[DFT (r2SCAN)] monoclinic CsKLaBiSe4 (No. 10) (remark: doubtful): hole mass (harmonic mean over directions) = 0.790 m_e
[DFT-PBEsol] tetragonal Li2MgTiS4 (No. 82): hole mass (harmonic mean over directions) = 1.464 m_e
[WC] monoclinic AuSb3O6 (No. 10) (remark: doubtful: the gap is so narrow that the bands may be inverted): hole mass (harmonic mean over directions) = 1.585 m_e
[HSE06+D3] orthorhombic ScHTeSe (No. 36) (remark: doubtful): hole mass (harmonic mean over directions) = 0.344 m_e
[hybrid DFT (HSE06)] triclinic CuFeBr2I2 (No. 1): hole mass (harmonic mean over directions) = 2.180 m_e, largest spin moment on one atom = 3.930 μB
[hybrid DFT (HSE06)] MgGaBSe2STe (P1) (remark: doubtful): hole mass (harmonic mean over directions) = 1.076 m_e
[SCAN] monoclinic CsZn2I5 (No. 5) (remark: doubtful): hole mass (harmonic mean over directions) = 1.027 m_e
[r2SCAN-L] monoclinic C2H12F6N6Ti (No. 12) (remark: doubtful): hole mass (harmonic mean over directions) = 2.497 m_e
[GLLB-SC] α-quartz GeO2, -0.75% uniaxial deformation along [1-100] (remark: doubtful): hole mass (harmonic mean over directions) = 5.290 m_e
[rev-vdW-DF2] monoclinic BiBr3 (No. 14), +1% uniaxial deformation along [010] (remark: doubtful): hole mass (harmonic mean over directions) = 2.612 m_e
[DFT-PBEsol] rhombohedral Mg2NCl (No. 166) (remark: doubtful): hole mass (harmonic mean over directions) = 0.642 m_e
[mTASK] orthorhombic C6H3I3 (No. 19), P = 3 GPa: hole mass (harmonic mean over directions) = 1.261 m_e
[mBJ] MgCdSn2O6 (R3): hole mass (harmonic mean over directions) = 2.523 m_e
[PBEsol+D3] tetragonal Na2InBO4 (No. 82) (remark: doubtful): hole mass (harmonic mean over directions) = 3.211 m_e
[MS1] tetragonal Na2TlAsO4 (No. 121) (remark: doubtful): hole mass (harmonic mean over directions) = 1.116 m_e
[DFT-PBEsol] orthorhombic HfTi2Pt4Sb4 (No. 40) (remark: doubtful): hole mass (harmonic mean over directions) = 0.488 m_e
[rVV10] monoclinic C4H4N8 (No. 14), P = 1.5 GPa (remark: doubtful): hole mass (harmonic mean over directions) = 2.554 m_e
[DFT (r2SCAN)] Zn5Hg2Se7 (R3m): hole mass (harmonic mean over directions) = 0.245 m_e
[r2SCAN+D3(BJ)] monoclinic InPS (No. 12) (remark: doubtful): hole mass (harmonic mean over directions) = 1.162 m_e
[DFT (LDA)] monoclinic ordered KAl0.5Ga0.5S2 (No. 5), at the lattice parameters of Rb2AlGaS4 (remark: doubtful: this method may have relaxed the cell to another structure than the given one): hole mass (harmonic mean over directions) = 1.657 m_e
[rVV10] triclinic C18H10S4 (No. 2) (remark: doubtful: the cell isn't fully relaxed): hole mass (harmonic mean over directions) = 1.193 m_e, shear modulus (Hill average) = 5.47 GPa, Young's modulus (Hill average) = 14.63 GPa, Poisson's ratio (Hill average) = 0.339
[r2SCAN+rVV10] rhombohedral La2SnBr2 (No. 166): hole mass (harmonic mean over directions) = 0.654 m_e
[r2SCAN+rVV10] W2S3Se (Cm), +1.2% biaxial strain in the (100) plane: hole mass (harmonic mean over directions) = 0.641 m_e
[DFT (r2SCAN)] hexagonal Ge2Bi2Te5 (No. 164), (0001)-plane biaxial strain: -2.4%, cell clamped out of plane: hole mass (harmonic mean over directions) = 0.077 m_e